r2SCAN run on hexagonal Al2(SeO3)3 (P63/m) finished: hole self-trapping energy = 0.65 eV, hole polaron level above the VBM = 1.71 eV
r2SCAN+rVV10 run on tetragonal Cs2CaH2F2 (I4/mmm) finished: hole self-trapping energy = 1.25 eV, hole polaron level above the VBM = 4.30 eV, energy barrier for small-polaron hopping of holes = 0.54 eV
r2SCAN run on tetragonal PON (I-4m2) finished: hole self-trapping energy = 0.54 eV, hole polaron level above the VBM = 1.51 eV
r2SCAN run on alpha-NaAsF6 finished: hole self-trapping energy = 1.82 eV, hole polaron level above the VBM = 4.56 eV
r2SCAN run on monoclinic BaGeCl4 (C2/c) finished: hole self-trapping energy = 0.86 eV, hole polaron level above the VBM = 2.28 eV
r2SCAN+rVV10 run on monoclinic SrCa2(O2)3 (C2/c) finished: hole self-trapping energy = 0.95 eV, hole polaron level above the VBM = 2.28 eV
r2SCAN+rVV10 run on Cs2CF6 (P-4) finished: hole self-trapping energy = 0.79 eV, hole polaron level above the VBM = 2.09 eV
r2SCAN run on orthorhombic SrBiO2I (Cmcm) finished: hole self-trapping energy = 0.19 eV, hole polaron level above the VBM = 0.60 eV